DFT results

Crystal & Symmetry & Method & Result \\
\hline
cubic Ag$_7$Pb & Fm-3m, cubic & GFN1-xTB (tight binding) & Voigt–Reuss–Hill shear modulus 22.27 GPa; isotropic Young's modulus in the Voigt–Reuss–Hill (VRH) scheme 62.52 GPa; elastic stiffness coefficient c$_{11}$ 126.5 GPa; elastic stiffness coefficient c$_{12}$ 98.98 GPa; elastic stiffness coefficient c$_{44}$ 30.73 GPa; Poisson's ratio ν$_H$ in the Hill approximation 0.404 \\
trigonal FrKNaP & P-3m1, trigonal & DFT-r2SCAN & Voigt–Reuss–Hill shear modulus 6.09 GPa; isotropic Young's modulus in the Voigt–Reuss–Hill (VRH) scheme 14.59 GPa; elastic stiffness coefficient c$_{11}$ 30.85 GPa; elastic stiffness coefficient c$_{12}$ 8.45 GPa; elastic stiffness coefficient c$_{13}$ 3.71 GPa \\
cubic CrAu$_3$ & Pm-3m, cubic & PET-OMat-S (machine-learned potential) & Voigt–Reuss–Hill shear modulus 22.25 GPa; isotropic Young's modulus in the Voigt–Reuss–Hill (VRH) scheme 62.80 GPa; elastic stiffness coefficient c$_{11}$ 133.7 GPa; elastic stiffness coefficient c$_{12}$ 109.8 GPa; elastic stiffness coefficient c$_{44}$ 33.71 GPa; Poisson's ratio ν$_H$ in the Hill approximation 0.411 \\
trigonal Ga$_6$P$_2$AsSb$_3$ & P3m1, trigonal & SevenNet-l3i5 (machine-learned potential) & Voigt–Reuss–Hill shear modulus 24.12 GPa; isotropic Young's modulus in the Voigt–Reuss–Hill (VRH) scheme 62.39 GPa; elastic stiffness coefficient c$_{11}$ 83.21 GPa; elastic stiffness coefficient c$_{12}$ 35.05 GPa; elastic stiffness coefficient c$_{13}$ 30.71 GPa; elastic stiffness coefficient c$_{33}$ 93.92 GPa \\